First-principles data

According to r2SCAN+D3(BJ)-ATM+SOC, a bismuth atom occupying a tellurium lattice site in InGaSeTe (R3m) (1 in 7) (remark: doubtful: it includes the strain energy of another functional's geometry) has a substitution energy E_sub of 1.44 eV.
At the revPBE level, P substituting for Ge in zinc-blende SiGe (F-43m) (1 in 16) (remark: doubtful: it includes the strain energy of another functional's geometry) shows a substitution energy E_sub of 0.53 eV.
According to PET-OMat-S (machine-learned potential), an arsenic atom occupying a carbon lattice site in CSi₇ (Amm2) (1 in 4) has a substitution energy E_sub of -1.75 eV.
According to PBEsol, a hafnium atom occupying an actinium lattice site in AcN (P6₃mc) (1 in 18) has a substitution energy E_sub of -1.38 eV.